At the r2SCAN+rVV10 level, AsTe3 (P2/m) (NSP calculation) shows an E_form of 0.06 eV per atom.
According to r2SCAN, Ti5SbTe2 (I4/mcm) has an E_form of -0.48 eV per atom.